First-principles data

According to transition-state theory on HSE06-D3(BJ)//r2SCAN+rVV10 with a CCSD(T) cluster correction, the etch step (*O)SiF3 + HF(g) + HF(g) → *OH + HF(g) + SiF4(g) (HF breaking the last Si-O back bond, with a second HF as the proton's relay; once the site has reacted with 2 HF) on (101) face of low cristobalite (SiO2) bearing 4.9 F atoms per nm² (1.63 nm² supercell) (remark: r2SCAN+rVV10 missed its lab check on barriers; a lower adsorbed state, with the proton already passed, may exist) has a log₁₀ of the surface reaction rate constant k (s⁻¹) from the adsorbed state at 25 °C of -12.7, a log₁₀ of the surface reaction rate constant k (s⁻¹) from the adsorbed state at 250 °C of -2.2 and a log₁₀ of the surface reaction rate constant k (s⁻¹) from the adsorbed state at 600 °C of 3.3.

According to transition-state theory on HSE06-D3(BJ)//r2SCAN+rVV10, the reaction Ge (adatom) + Si (top layer) → Ge (top layer) + Si (adatom) (an adatom's exchange into the top layer) on clean, fully strained Si0.5Ge0.5(001)-2×1, lattice-matched in plane to Si (strain −2.0%) (surface cell area 2.36 nm²) (remark: not checked against measurements; one random arrangement of the alloy) has a log10 of the rate coefficient for crossing the barrier, in s⁻¹, at 400 °C of 3.5, a log10 of the rate coefficient for crossing the barrier, in s⁻¹, at 600 °C of 5.7, a log10 of the rate coefficient for crossing the barrier, in s⁻¹, at 800 °C of 7.1 and a log10 of the rate coefficient for crossing the barrier, in s⁻¹, at 1000 °C of 8.0.

At the transition-state theory on r2SCAN+rVV10 level, the reaction SiH2* → SiH* + H* (decomposition of an adsorbed fragment; the group's H moves to a surface Si atom that is two bonds from its site) bridging the two atoms of one dimer (Si and Si) on otherwise clean Si(001)-2×1 with one C atom in the nearest top site of the same kind that isn't bonded to the site (surface cell area 2.36 nm²) (remark: this method missed its lab check on barriers; the path was followed in a higher electronic state) shows a log10 of the rate coefficient for crossing the barrier, in s⁻¹, at 400 °C of 5.0, a log10 of the rate coefficient for crossing the barrier, in s⁻¹, at 600 °C of 6.8, a log10 of the rate coefficient for crossing the barrier, in s⁻¹, at 800 °C of 8.0 and a log10 of the rate coefficient for crossing the barrier, in s⁻¹, at 1000 °C of 8.8.

At the transition-state theory on r2SCAN+rVV10 level, the reaction N-H* + N-SiH2I* → (N)2SiH2* + HI (later ligand exchange; following N-H* + SiH2I2 → N-SiH2I* + HI; the grafted Si is bonded to one NH of the surface) on β-Si3N4(0001) surface with 6.0 NH2/nm² and 6.0 NH/nm² (surface cell area 1.50 nm²) (remark: this method missed its lab check on barriers; the products lie above the transition state) shows a log10 of the rate coefficient for crossing the barrier, in s⁻¹, at 100 °C of 1.4, a log10 of the rate coefficient for crossing the barrier, in s⁻¹, at 200 °C of 3.5, a log10 of the rate coefficient for crossing the barrier, in s⁻¹, at 300 °C of 4.9 and a log10 of the rate coefficient for crossing the barrier, in s⁻¹, at 400 °C of 5.9.

At the transition-state theory on ωB97M-V//r2SCAN+rVV10 level, the reaction O-H* + HfBr4 → O-HfBr3* + HBr (first ligand exchange) on hydroxylated α-Al2O3 substrate, (0001) face, bridging OH site density 15.3 nm⁻² (surface cell area 1.37 nm²) (remark: r2SCAN+rVV10 missed its lab check on barriers; a lower path may exist) shows a log10 k (s⁻¹) for barrier crossing from the adsorbed state, 100 °C of -7.7, a log10 k (s⁻¹) for barrier crossing from the adsorbed state, 200 °C of -3.2, a log10 k (s⁻¹) for barrier crossing from the adsorbed state, 300 °C of -0.3 and a log10 k (s⁻¹) for barrier crossing from the adsorbed state, 400 °C of 1.8.

According to transition-state theory on ωB97M-V//r2SCAN+rVV10, the reaction O-TiCl3* + H2O → O-TiCl2(OH)* + HCl (co-reactant's ligand exchange; following O-H* + TiCl4 → O-TiCl3* + HCl; the grafted Ti is bonded to one O and one OH of the surface) on amorphous InGaZnO4 with 6.9 OH per nm² (1.16 nm² cell) (remark: r2SCAN+rVV10 missed its lab check on barriers; one patch of a glass that a learned potential made; the products lie above the transition state) has a log10 k (s⁻¹) for barrier crossing from the adsorbed state, 300 °C of 7.3 and a log10 k (s⁻¹) for barrier crossing from the adsorbed state, 400 °C of 8.2.

At the transition-state theory on rev-vdW-DF2//r2SCAN+rVV10 level, the reaction AsH3(g) → AsH2* + H* (dissociative adsorption) at two neighbouring rebonded atoms at a step's foot (bare Si and bare Si) on clean stepped Si(001)-2×1 with rebonded SB steps (surface cell area 4.73 nm²) (remark: r2SCAN+rVV10 missed its lab check on barriers; the steps were kept buckled, though a level form with spins is lower in some methods) shows a log10 k (s⁻¹) for barrier crossing from the adsorbed state, 800 °C of 11.7 and a log10 k (s⁻¹) for barrier crossing from the adsorbed state, 1000 °C of 11.8.

According to transition-state theory on rev-vdW-DF2//r2SCAN+rVV10, the ligand transfer F* + B(CH3)3 → CH3* + BF(CH3)2, which hands CH3 to a top Zn atom (originally bonded to 4 F and 1 O) on F-terminated wurtzite ZnO(10-10) with 11.9 F/nm² (surface unit cell of 1.34 nm²) (remark: r2SCAN+rVV10 missed its lab check on barriers; the surface is metastable, as it has a lower form) has a log10 k (k in s⁻¹) at 150 °C, starting from the adsorbed state of 5.8, a log10 k (k in s⁻¹) at 250 °C, starting from the adsorbed state of 7.1 and a log10 k (k in s⁻¹) at 350 °C, starting from the adsorbed state of 8.1.

At the transition-state theory on r2SCAN+rVV10 level, the reaction HfCl4 → HfCl3* + Cl* (dissociative adsorption) on pristine Ru(0001) surface (surface cell area 1.01 nm²) (remark: this method missed its lab check on barriers) shows a log10 k (s⁻¹) for barrier crossing from the adsorbed state, 100 °C of 11.9, a log10 k (s⁻¹) for barrier crossing from the adsorbed state, 200 °C of 12.0, a log10 k (s⁻¹) for barrier crossing from the adsorbed state, 300 °C of 12.1 and a log10 k (s⁻¹) for barrier crossing from the adsorbed state, 400 °C of 12.2.

At the transition-state theory on rev-vdW-DF2//r2SCAN+rVV10 level, the reaction H* + H* → H2(g) (recombinative desorption) at the two atoms of one dimer (Si-H and Ge-H) on otherwise clean Si0.75Ge0.25(001)-(2×1) coherently strained to Si (−1.0% strain) (surface cell area 2.36 nm²) (remark: r2SCAN+rVV10 missed its lab check on barriers; a higher saddle may lie on the way; one random arrangement of the alloy; other bonds change too; the surface rearranged as it relaxed) shows a log10 of the rate coefficient for crossing the barrier, in s⁻¹, at 400 °C of 0.6, a log10 of the rate coefficient for crossing the barrier, in s⁻¹, at 600 °C of 3.6, a log10 of the rate coefficient for crossing the barrier, in s⁻¹, at 800 °C of 5.4 and a log10 of the rate coefficient for crossing the barrier, in s⁻¹, at 1000 °C of 6.7.

At the transition-state theory on r2SCAN+rVV10 level, the etch step *CuF + *F → CuF2(g) (the Cu is an adatom, and takes F from the terrace) on Cu(111) with 1.1 F per nm² on its terrace (0.88 nm² cell) (remark: not checked against measurements; a higher saddle may lie on the way; the products lie above the transition state) shows a log10 of the rate coefficient for barrier crossing in s⁻¹ at 25 °C of 8.5, a log10 of the rate coefficient for barrier crossing in s⁻¹ at 250 °C of 10.4 and a log10 of the rate coefficient for barrier crossing in s⁻¹ at 600 °C of 11.4.

According to transition-state theory on RPBE//r2SCAN+rVV10, the reaction O-H* + O-Hf(C5H5)(NMe2)2* → (O)2Hf(C5H5)(NMe2)* + HNMe2 (later ligand exchange; following O-H* + HfCp(NMe2)3 → O-Hf(C5H5)(NMe2)2* + HNMe2; the grafted Hf is bonded to two O of the surface) on hydroxylated m-HfO2(-111) (2.3 terminal OH nm⁻², 2.3 bridging OH nm⁻²) (surface cell area 1.31 nm²) (remark: r2SCAN+rVV10 missed its lab check on barriers; a higher saddle may lie on the way) has a log10 of the rate coefficient for crossing the barrier, in s⁻¹, at 100 °C of 10.2, a log10 of the rate coefficient for crossing the barrier, in s⁻¹, at 200 °C of 10.9, a log10 of the rate coefficient for crossing the barrier, in s⁻¹, at 300 °C of 11.4 and a log10 of the rate coefficient for crossing the barrier, in s⁻¹, at 400 °C of 11.7.

According to transition-state theory on rev-vdW-DF2//r2SCAN+rVV10, the reaction Ga(CH3)2* + H* → GaCH3* + CH4(g) (elimination from an adsorbed fragment; the group's CH3 leaves with the other site's H) at two bonded surface atoms (Ga-H and N-Ga(CH3)2) on otherwise uncovered (10-10) surface of GaN (surface cell area 1.32 nm²) (remark: not checked against measurements) has a log10 of the rate coefficient for crossing the barrier, in s⁻¹, at 700 °C of 2.5, a log10 of the rate coefficient for crossing the barrier, in s⁻¹, at 900 °C of 4.4 and a log10 of the rate coefficient for crossing the barrier, in s⁻¹, at 1100 °C of 5.7.

At the transition-state theory on HSE06-D3(BJ)//r2SCAN+rVV10 level, the reaction GeH2* → Ge* + H2(g) (elimination from an adsorbed fragment; the group's H leaves with one of its own H atoms) bridging neighbouring atoms of two dimers in one row (Ge and Ge) on otherwise clean Ge(001)-(2×1) surface (surface cell area 2.56 nm²) (remark: not checked against measurements; a higher saddle may lie on the way; other bonds change too; the surface rearranged as it relaxed) shows a log10 of the rate coefficient for crossing the barrier, in s⁻¹, at 300 °C of 1.7, a log10 of the rate coefficient for crossing the barrier, in s⁻¹, at 400 °C of 3.5 and a log10 of the rate coefficient for crossing the barrier, in s⁻¹, at 500 °C of 4.8.